Simulation summary

r2SCAN run on SrZr₂NbN₅ (P2₁/c, no. 14) finished: volume per atom = 15.0 A^3/atom
r2SCAN run on Al2Ge (Pmma) finished: magnetization M = 0.00 μ_B/atom
r²SCAN+rVV10 run on ScWAs₃ (C2/m, no. 12) finished: formation enthalpy = -0.36 eV atom⁻¹
r2SCAN run on AuSn₅Ge (Cm, no. 8) finished: volume per atom = 26.9 A^3/atom